DFT results

HSE06 ΔSCF on r2SCAN+rVV10 geometries run on clean m-HfO2(001), F atom (in ClF; bonded to Cl) of reacted ClF3 (split into ClF (on O) and 2 × F (on Hf)), 0.95 nm⁻² coverage (remark: its lab check passed, but had no case like this; the surface is metastable, as it has a lower form; other products may be lower; less sure, as electrons probably drifted into a level that the hole pulls down) finished: EB(F 1s) (adsorbate-free surface E_vac = 0, calibrated to one experimental line) = 689.89 eV